{"compound": "Se vacancy with added N near the interface of amorphous HfO2 on monolayer WSe2", "system": "z = 1.6 Å into the WSe2 monolayer, with z = 0 at interface 1", "method": "TASK", "remark": "one site in one model; the same calculation in HSE06 missed its lab check", "transition level above valence band of monolayer WSe2 (0/-1) [eV]": 0.31}